Simulation summary

According to r2SCAN, tetragonal FrBa2F5 (I4/mmm) has a formation energy per atom of -3.68 eV per atom.
According to HSE06, monoclinic InGa3P2As2 (Pm) has a formation energy per atom of -0.41 eV per atom.
At the AM05+SOC level, cubic Cu2Pt (Fd-3m) (remark: doubtful: it includes the strain energy of another functional's geometry) shows a formation energy per atom of -0.03 eV per atom.
According to mBEEF, trigonal Mn2RuC6As6 (P-31m) (remark: doubtful: it includes the strain energy of another functional's geometry) has a formation energy per atom of 1.16 eV per atom.
According to OFR2, orthorhombic Hg3ZnS2Te2 (Pmm2) has a formation energy per atom of -0.27 eV per atom.
At the r2SCAN level, MnRh2Al (Fm-3m) shows a formation energy per atom of -0.85 eV per atom.
According to PBEsol, rhombohedral Sn2GaO (R3m) has a formation energy per atom of -0.43 eV per atom.
At the r2SCAN level, tetragonal Au6Cu (P4/mmm) shows a formation energy per atom of 0.04 eV per atom.